DFT results

With r2SCAN+rVV10, we obtain for a surface Hf atom (bonded to 6 O; 2.3 Å below the adsorbate-free surface's top heavy atom) beside intact adsorbed Hf(NEtMe)4 on hydroxylated (-111) facet of m-HfO2 bearing 2.3 terminal and 2.3 bridging OH groups plus 2.3 adsorbed H2O per nm² (coverage 0.76 per nm²) (remark: at best metastable, as a reacted form is lower; a bond of the surface opens) a Hf-O bond length (min) of 1.97 Å and a longest Hf–O bond length of 2.26 Å.
Calculations on Pd (palladium) (Fm-3m) (in shear on (111) along [-1-12], other stresses relaxed) with RPBE yield a true shear stress at a shear strain of 1.4% of 0.40 GPa, a true shear stress at a shear strain of 3.5% of 1.06 GPa and a true shear stress at a shear strain of 7% of 2.20 GPa.
Calculations on the splitting of surface-bound WOF4 into adsorbed WOF3 and one fluorine adatom on the silicon-terminated (112) face of tetragonal WSi2 precovered with 18.5 tungsten atoms per square nanometer (1.24 nm² cell) with harmonic transition-state theory on RPBE//rev-vdW-DF2 (remark: an adsorbed state may be short-lived; it may split as it lands; the layer is metastable; only an estimate, as no saddle converged; may be too fast, as any rise to the separated fragments isn't counted) yield a log10 k_fwd (s⁻¹) at 200 °C of 12.7, a log10 k_fwd (s⁻¹) at 300 °C of 12.7 and a log10 k_fwd (s⁻¹) at 400 °C of 12.7.
Calculations on one Ar atom in La2Si2O7 (amorphous) (at one cell's bottleneck, centred 1.72 Å from the nearest atom of the undisturbed glass, closest contact Ar to O 2.69 Å) with PBE0-D3(BJ) on r2SCAN+rVV10 geometries (remark: not checked against measurements; a learned potential made the glass; bonds of the glass change; what the saddle joins is unconfirmed; the top is approximate, as no saddle converged) yield a permeation activation energy EP (maximum along the most favorable pathway through the glass, measured from the free gas) of 2.94 eV and a diffusion barrier (highest point on the lowest-barrier path through the glass, relative to the lowest-energy site) of 3.00 eV.